DFT results

- hexagonal Ag1 Sn1 Ti6 in P-6m2, no. 187: DFT (PBEsol) (remark: without LO-TO splitting) top zone-centre optical mode 265 cm-1
- ZnVF6 in P312: r2SCAN meta-GGA (remark: doubtful: the run may have ended in a false, metastable or unconverged electronic or spin state; without LO-TO splitting) top zone-centre optical mode 634 cm-1
- cubic Ba1 Pd1 Sr3 in Pm-3m, no. 221: PET-OMAD-S (machine-learned potential) (remark: without LO-TO splitting) top zone-centre optical mode 137 cm-1
- tetragonal Ag1 Er2 Pd1 in P4/mmm, no. 123: MACE-MPA-0 (machine-learned potential) (remark: without LO-TO splitting) top zone-centre optical mode 108 cm-1